| Compound | Space group | Theory | Result |
|---|---|---|---|
| CsLi6NbO6 | R-3m | r²SCAN | formation energy from the elements -2.3 eV/atom |
| monoclinic Mn2NbTe3 | P21/m | HSE06 | computed electronic band gap 0.9 eV |
| cubic AsCoV6 | Pm-3 | r²SCAN | formation energy from the elements -0.3 eV/atom |
| orthorhombic Cu9La3Ni2 | Immm | r²SCAN | optical reflectivity R at 450 nm 51 %; optical reflectivity R at 550 nm 53 %; optical reflectivity R at 633 nm 59 %; optical reflectivity R at 650 nm 60 % |